First-principles data

r2SCAN + T-matrix and Boltzmann transport gives V on C's site in C (space group Fd-3m) (charge -1, 2 unpaired electrons, no free-carrier scattering, 1e20 defects/cm³) (remark: this method missed its lab check on dopants that give free carriers; leaves out scattering by the defect's spin or reorientation) an average rate of phonon scattering by defects at 4 THz of 1.8 ns⁻¹, an average rate of phonon scattering by defects at 6 THz of 59 ns⁻¹, an average rate of phonon scattering by defects at 8 THz of 310 ns⁻¹, an average rate of phonon scattering by defects at 12 THz of 76 ns⁻¹, an average rate of phonon scattering by defects at 16 THz of 170 ns⁻¹ and an average rate of phonon scattering by defects at 24 THz of 120 ns⁻¹.

PBEsol (partly with r2SCAN force constants) + T-matrix and Boltzmann transport gives a gold dopant on a gallium site (AuGa) in β-Ga2O3 (space group C2/m) (octahedral Ga site, +2 charge state, free-carrier scattering neglected, defect concentration 1×10²⁰ cm⁻³) (remark: the same calculation in r2SCAN missed its lab check on dopants that give free carriers; the defect's scattering is probably a little low) an average rate of phonon scattering by defects at 1.5 THz of 3.7 ns⁻¹, an average rate of phonon scattering by defects at 2 THz of 16 ns⁻¹, an average rate of phonon scattering by defects at 3 THz of 53 ns⁻¹, an average rate of phonon scattering by defects at 4 THz of 58 ns⁻¹ and an average rate of phonon scattering by defects at 6 THz of 84 ns⁻¹.